Na₂YSbTe₄ (P2/m, monoclinic) | r²SCAN+rVV10 | calculated E_g^dir 1.49 eV | calculated band gap with SOC 1.13 eV
CaTiVO₅ (C2/c, monoclinic) | HSE06 | calculated E_g^dir 1.85 eV